{"compound": "PbTl2GeTe2", "system": "sheet, two layers, turned 180°, Te over Tl", "method": "optB88-vdW", "work function [eV]": 5.19}
{"compound": "ordered TaWGe0.5Si3.5", "space_group": "Imm2, no. 44", "system": "1 + 1 superlattice", "method": "r2SCAN meta-GGA", "formation energy from the elements [eV atom⁻¹]": -0.28}
{"compound": "HfZrCN", "space_group": "C2/m, no. 12", "system": "1 + 1 superlattice", "method": "r2SCAN meta-GGA", "mean nearest-neighbour (NN) distance of hafnium for a coordination number of 6 [Å]": 2.295, "mean nearest-neighbour (NN) distance of zirconium for a coordination number of 6 [Å]": 2.323}
{"compound": "B2 KCl", "space_group": "Pm-3m, no. 221", "method": "DFT (PBE)", "theoretical electronic band gap [eV]": 4.87, "measured": "KCl (Fm-3m): band gap = 8.2 eV"}